First-principles data

- Ge4Se3S (space group P-1), interstitial H, an ordered alloy: r²SCAN+rVV10 nearest-neighbour H–Ge distance, charge state +1 1.55 angstrom, nearest-neighbour H–Ge distance, charge state -1 1.72 angstrom